[DFT-r2SCAN] trigonal Ba₆Mg₆As₅PH₆ in P31m: hole mass (harmonic mean over directions) = 0.610 m_e, energy of mixing from BaMgAsH and BaMgPH in the P3m1 structure = 0.321 meV/atom
[rVV10] tetragonal ThNAt in P4/nmm, 2D slab, layer number N = 1: hole mass (harmonic mean over directions) = 0.399 m_e
[DFT-r2SCAN] trigonal lithium barium bismuth chloride LiBaBiCl₆ in P312 (remark: doubtful): hole mass (harmonic mean over directions) = 2.923 m_e
[TM] monoclinic lanthanum indium zinc telluride LaInZnTe₃ in P2₁/m: hole mass (harmonic mean over directions) = 0.487 m_e
[DFT (LDA)] rhombohedral titanium dichloride in R3m, 2D slab, N = 3 layers: hole mass (harmonic mean over directions) = 0.614 m_e
[DFT-r2SCAN] monoclinic Cs₂CeI₅Br in Cm (remark: doubtful): hole mass (harmonic mean over directions) = 1.176 m_e
[DFT-PBEsol] rhombohedral cesium potassium cadmium arsenide Cs₂K₂CdAs₂ in R3̄m: hole mass (harmonic mean over directions) = 1.222 m_e, shear modulus (Hill average) = 5.86 GPa, Young's modulus (Hill average) = 15.46 GPa, elastic constant C11 = 22.89 GPa, elastic constant C12 = 8.29 GPa, elastic constant C13 = 8.63 GPa
[DFT-PBEsol] GaTaO4 in Pbcn: hole mass (harmonic mean over directions) = 1.628 m_e, shear modulus (Hill average) = 116.3 GPa, Young's modulus (Hill average) = 300.5 GPa, Poisson's ratio (Hill average) = 0.291, longitudinal speed of sound in a polycrystal = 6.924 km/s
[DFT-PBEsol] tetragonal intermetallic CsKSr₂Bi₂ in P4mm: hole mass (harmonic mean over directions) = 0.651 m_e
[DFT-PBEsol] monoclinic bismuth indium sulfide BiIn₃S₆ in P2₁/m: hole mass (harmonic mean over directions) = 2.228 m_e, shear modulus (Hill average) = 19.00 GPa, Young's modulus (Hill average) = 47.37 GPa, Poisson's ratio (Hill average) = 0.247, longitudinal speed of sound in a polycrystal = 3.238 km/s
[DFT-r2SCAN] cubic cesium sodium scandium hydride Cs₂NaScH₆ in Fm3̄m: hole mass (harmonic mean over directions) = 1.706 m_e
[DFT (LDA)] Li4SSe in P4/mmm: hole mass (harmonic mean over directions) = 0.662 m_e